Calculated properties

Calculations on tetragonal Pt4CoNi5 (P4/mmm, no. 123) with PBEsol+DMFT yield a largest lasting moment of a d shell in the paramagnet of 1.514 μB, a largest instantaneous moment of a d shell of 1.845 μB and a mass enhancement of the quasiparticles of 2.454.

Calculations on IrCo5 (P-62m) with PBEsol+DMFT yield a largest lasting moment of a d shell in the paramagnet of 0.644 μB, a largest instantaneous moment of a d shell of 1.597 μB and a mass enhancement of the quasiparticles of 1.863.

Calculations on Ni3Tl2SeS (R3m) (on the lattice of Pd3Tl2SeS) with PBEsol+DMFT yield a largest lasting moment of a d shell in the paramagnet of 0.199 μB, a largest instantaneous moment of a d shell of 1.007 μB and a mass enhancement of the quasiparticles of 1.664.

Calculations on trigonal Co2AlIn (P-3m1, no. 164) with PBEsol+DMFT yield a largest lasting moment of a d shell in the paramagnet of 0.363 μB, a largest instantaneous moment of a d shell of 1.382 μB and a mass enhancement of the quasiparticles of 1.661.